Calculated properties

r2SCAN run on lutetium niobium oxide LuNbO4 in I41/amd finished: static k value = 15.2; vs experiment: LuNbO4 (C2/c): static permittivity = 17.4 (ceramic, microwave frequency (GHz))
r2SCAN run on magnesium manganese nitride MgMn3N in Pm-3m finished: atomic volume = 13.0 Å3/atom
r²SCAN+rVV10 run on NdPt2Ge2 in I4/mmm finished: mass density = 11.97 g/cc, energy above the lowest-energy combination of other phases = 100 meV per atom, total density of states (TDOS) at EF = 0.52 per eV per atom
r²SCAN+rVV10 run on TaO2(OCN) in P21 finished: static k value = 15.1
Boltzmann equation in PET-MAD, on a structure that the potential relaxed and DFT didn't run on hexagonal YPO4 in P6222, temperature: 300 finished: ratio of coherences' conductivity κC to total lattice thermal conductivity at room temperature (Boltzmann equation, machine-learned force field) = 11 %, 4-phonon scattering normalised by total scattering for heat-transporting modes at room temperature (phonon Boltzmann equation, MLFF) = 9 %, mean free path above which phonons carry half of the heat at room temperature (Boltzmann transport, machine-learned potential) = 13.6 nm
r2SCAN run on HfHg in P4/nmm finished: atomic volume = 21.4 Å3/atom
derived from G0W0@r²SCAN run on Ruddlesden-Popper Ba2ZrS4, start: r²SCAN finished: computed absolute deviation of the G₀W₀ quasiparticle gap from 1.7 eV = 0.09 eV
r2SCAN run on CaIn2 in P63/mmc finished: mass density = 5.52 g/cc, energy above the lowest-energy combination of other phases = -119 meV per atom, cohesive energy = 2.89 eV atom⁻¹, total density of states (TDOS) at EF = 0.12 per eV per atom
HSE06 run on LaAg(IO3)4 in Cc finished: computed VBM–CBM gap = 3.97 eV
r2SCAN run on intermetallic Sr3Cu4 in R-3m finished: ρ(300 K) for 8 nm × 8 nm wire from r2SCAN = 23.3 μΩ-cm
an optimally tuned hybrid (PBE-based, with a spin-orbit correction) run on thorium nitride Th3N4 in R-3m finished: computed difference between the minimum direct gap and the fundamental gap with the optimally tuned hybrid functional = 0.49 eV
r2SCAN run on intermetallic Cu3Al in I4/mmm, wavelength: 2480, thickness: 10 finished: lowest principal plasma energy = 8.45 eV, optical reflectance for 2480 nm light = 97 %, plasmonic quality factor −ε1/ε2 at 2480 nm = 3.50, lightness L* = 78, a* = 30, b* (yellowness/blueness) = 3